Calculated properties

Task: estimate the GGA-PBEsol result for the band of the Ta-O stretch of OH bonded to Hf and Ta (one mode per cell) at the reacting site after the step Ta-O-H* + HfCl4 → Ta-O-HfCl3* + HCl (earlier: TaCl5 binds at O-H and loses Cl as HCl, then H2O replaces the grafted group's Cl with OH, releasing HCl (four times)) on α-cristobalite SiO2(101) with 4.9 single silanols per nm² (1.6 nm² cell) (remark: not checked against measurements; the product may have lower forms; rough, from few k-points).
Answer: per-cell infrared absorption intensity summed over x and y in the surface plane 55 km/mol

Task: estimate the r²SCAN result for an O atom (bonded to 1 In, 2 Ga and 1 Zn; 3.37 Å from the defect) at an O vacancy with one H 3.6 Å away (charge -1; as H on metal; the missing O was bonded to 2 In and 1 Zn; the metals nearest to the vacant site are Zn at 1.4 Å, Ga at 1.5 Å, In at 2.4 Å, Zn at 2.9 Å and Zn at 3.5 Å) in InGaZnO₄ quenched into the amorphous state at 3 K ps⁻¹ (remark: not checked against measurements; a learned potential made the glass; metals trap two of the electrons, and in HSE06 such forms are almost never as stable as charge +1; without the cell's charged background, about 0.2 eV higher per unit of positive charge; with the core hole its sign may differ).
Answer: O 1s binding energy shift in the initial-state approximation, relative to the O mean in the pristine film 0.38 eV and O 1s BE shift (initial state only, same atom, defective minus pristine) 0.09 eV